diamond-cubic Ge (Fd-3m), interstitial Ti, at the measured lattice, charge +2, spin 1, about C3v symmetry | PBEsol on HSE06 geometries | combined contribution of all germanium atoms to the net spin magnetisation: 0.78 electrons | combined contribution of all titanium atoms to the net spin magnetisation: 1.22 electrons